r2SCAN+rVV10 with HSE06 band edges predicts that a vacant tin site (VSn) in α-stannous selenide (in the growth that favours it most) (remark: further charges may be stable) has a formation energy with Fermi level in mid gap of 0.64 eV.
r2SCAN with HSE06 band edges predicts that a bromine dopant on a selenium site (BrSe) in platinum tin selenide (PtSnSe) (space group Pca2<sub>1</sub>, no. 29) (in the growth that favours it most) (remark: further charges may be stable) has a formation energy with Fermi level in mid gap of 0.81 eV.
r2SCAN with HSE06 band edges predicts that Fe on Zr's site in Zr2N2Se (space group P63/mmc) (in the growth that favours it most) (remark: further charges may be stable) has a formation energy with Fermi level in mid gap of 2.60 eV.
r2SCAN with HSE06 band edges gives a bismuth-on-cesium antisite defect (BiCs) in cesium bismuth molybdenum oxide (Cs<sub>5</sub>BiMo<sub>4</sub>O<sub>16</sub>) (space group C2/c, no. 15) (site 4e at 0 0.06 0.25, in the growth that favours it most) (remark: further charges may be stable) a formation energy with Fermi level in mid gap of 0.04 eV.